First-principles data

| crystal | symmetry | method | volume [Å³ per atom] |
|---|---|---|---|
| hexagonal TaKSe2 | P6_3/mmc | MACE-MPA-0 (machine-learned potential) | 23.0 |
| cubic CoIrMnGe | F-43m | TPSS | 13.0 |